U2OsB6 (uranium osmium boride) (Pbam, no. 55)
functional: r2SCAN
largest atom-resolved magnetic moment: 1.64 μB
magnetization: 0.00 T
absolute value of the spin polarization at EF: 0.0 %
magnetic energy difference ΔE = E_other − EFM (lowest-energy other order): -28 meV per magnetic atom

LiLaO (lithium lanthanum oxide) (P4/nmm, no. 129)
functional: vdW-DF3-opt2
cell volume per atom: 17.3 Å^3/atom

Ra2TiTcO6 (radium titanium technetium oxide) (Amm2, no. 38)
functional: r2SCAN+rVV10
largest atom-resolved magnetic moment: 1.51 μB
magnetization: 0.00 T
magnetic energy difference ΔE = E_other − EFM (lowest-energy other order): -330 meV per magnetic atom

La4ZrSnSb4 (lanthanum zirconium tin antimonide) (I4/m, no. 87)
functional: r2SCAN
total magnetic moment per atom: 0.00 μ_B/atom

GdMgBC2 (C2/m, no. 12)
functional: r2SCAN
cell volume per atom: 14.0 Å^3/atom

YBi2O3Cl3(001) surface (P21/m, no. 11)
functional: r2SCAN+rVV10
ionization potential: 7.56 eV

ScCo4As2 (scandium cobalt arsenide) (P42/mnm, no. 136)
functional: r2SCAN
density ρ: 7.63 g/cc
energy relative to the most stable decomposition products: 88 meV per atom
cohesive energy per atom: 4.52 eV per atom
electronic DOS g(EF): 0.69 per eV per atom

BBO (BaB2O4) (P212121, no. 19)
functional: r2SCAN
density ρ: 4.35 g/cc
energy relative to the most stable decomposition products: 62 meV per atom
cohesive energy per atom: 6.52 eV per atom
experimental value: BaB2O4 (β, R3c): density = 3.849 g/cm³

CoTiNb2S6 (cobalt titanium niobium sulfide) (P6322, no. 182)
functional: r2SCAN
E_form: -1.22 eV per atom

Rb2FeI4 (P-1)
functional: r2SCAN+U+rVV10
largest atom-resolved magnetic moment: 3.58 μB
magnetization: 0.00 T
magnetic energy difference ΔE = E_other − EFM (lowest-energy other order): -1 meV per magnetic atom

CsSiI3 (R3m, no. 160)
functional: r2SCAN+rVV10
total magnetic moment per atom: 0.00 μ_B/atom

SrPt2Si2 (I4/mmm)
functional: r2SCAN
total magnetic moment per atom: 0.00 μ_B/atom

TlInCl2 (thallium indium chloride) (Pnma, no. 62), gap: HSE06, wavelength: 450, thickness: 500
functional: an independent-particle absorption spectrum (r2SCAN+rVV10, shifted to HSE06's gap)
computed absorption onset relative to the band gap: 0.39 eV
optical constant n at 450 nm: 2.79
birefringence at 450 nm: 0.434

NbW3O8 (niobium tungsten oxide) (P1, no. 1)
functional: r2SCAN
remark: the magnetic order is undecided
largest atom-resolved magnetic moment: 0.16 μB
magnetization: 0.00 T
absolute value of the spin polarization at EF: 0.0 %
magnetic energy difference ΔE = E_other − EFM (lowest-energy other order): -3.1 meV per magnetic atom

Li2SrCaH6 (lithium strontium calcium hydride) (P4/mmm, no. 123)
functional: HSE06
computed energy gap: 2.20 eV

RbCoS2 (rubidium cobalt sulfide) (C2/c, no. 15)
functional: r2SCAN
largest atom-resolved magnetic moment: 2.22 μB
magnetization: 0.06 T
absolute value of the spin polarization at EF: 2 %
magnetic energy difference ΔE = E_other − EFM (lowest-energy other order): -71 meV per magnetic atom